{"formula": "orthorhombic Si2 Ti1 V1", "sg": "Cmmm", "xc": "PBE", "density of states within about 0.2 eV of the Fermi level [states/eV per atom]": 0.652}
{"formula": "TiCoIrAl", "sg": "P4mm", "case": "on the lattice of TiCoNiAl", "xc": "PBEsol", "density of states within about 0.2 eV of the Fermi level [states/eV per atom]": 0.629, "mean Fermi velocity [10⁵ m/s]": 2.593}
{"formula": "ZrMoCN", "sg": "P3m1", "case": "+3.38% shear strain between [11-20] and [1-100]", "xc": "PBE", "density of states within about 0.2 eV of the Fermi level [states/eV per atom]": 0.737, "mean Fermi velocity [10⁵ m/s]": 3.043, "energy relative to the unstrained cell [meV/atom]": 6.050, "shear stress [GPa]": 4.890}
{"formula": "beta′-AgZn", "xc": "r²SCAN", "density of states within about 0.2 eV of the Fermi level [states/eV per atom]": 0.233, "mean Fermi velocity [10⁵ m/s]": 14.69}
{"formula": "PtNi3Ge2Si2", "sg": "Pm", "case": "at 6 GPa", "xc": "r²SCAN", "density of states within about 0.2 eV of the Fermi level [states/eV per atom]": 0.291}
{"formula": "titanium(IV) telluride", "case": "two-dimensional crystal", "xc": "r²SCAN", "density of states within about 0.2 eV of the Fermi level [states/eV per atom]": 0.376}
{"formula": "TiMoCoAl5", "sg": "P4/mmm", "case": "+1.5% uniaxial strain along [100]", "xc": "PBE", "density of states within about 0.2 eV of the Fermi level [states/eV per atom]": 0.722, "energy relative to the unstrained cell [meV/atom]": 0.498, "uniaxial stress, positive in tension [GPa]": 1.067}
{"formula": "rhombohedral As1 Br1 Hg2", "sg": "R3m", "xc": "PBE+D3(BJ)", "density of states within about 0.2 eV of the Fermi level [states/eV per atom]": 0.144, "elastic constant C11 [GPa]": 47.31, "elastic constant C12 [GPa]": 45.41, "elastic constant C13 [GPa]": 13.12, "elastic constant C33 [GPa]": 39.25, "elastic constant C44 [GPa]": -0.55}